Q: What does r2SCAN give for ScTiGe (space group P4/nmm, tetragonal) (remark: metallic, and in good metals electrons carry most of the heat)?
A: The bulk over shear modulus is 1.61, the longitudinal sound speed is 6.20 km/s, the transverse sound speed is 3.61 km/s, the mean sound speed is 4.01 km/s, the Debye temperature is 450 K and the minimum lattice thermal conductivity is 1.1 W/(m K).

Task: estimate the r2SCAN+U+rVV10 result for CsCo2ScCl8 (space group C2/m, monoclinic).
Answer: calculated band gap 3.11 eV

Task: estimate the r2SCAN result for Y3Re2O10 (space group C2/m).
Answer: energy of formation -2.81 eV/atom

Q: What does r2SCAN+U give for NaPbMnO4 (space group Imma)?
A: The energy of formation is -1.59 eV/atom.

Q: What does r2SCAN+rVV10 give for C22H15Cl2O6P (space group P1, triclinic)?
A: The gap slope with pressure is -74.7 meV/GPa, the calculated gap slope with log volume is 0.88 eV, the calculated least direct gap slope with log volume is 0.94 eV and the hydrostatic bulk modulus is 11.8 GPa.

Task: estimate the r2SCAN result for Ni2Rh5Pt (space group I4/mmm).
Answer: site moments (Ni) 1.04 μB and site moments (Pt) 0.26 μB

Q: What does r2SCAN give for La2ZnGe3 (space group Pmm2, orthorhombic)?
A: The colour CIELAB (L*) is 75, the colour CIELAB (a*) is 2, the colour CIELAB (b*) is 5 and the colour CIELAB (C*) is 6.

Task: estimate the r2SCAN result for Au2Ge3 (space group P6_3/mmc, hexagonal).
Answer: volume 20.0 Å³/atom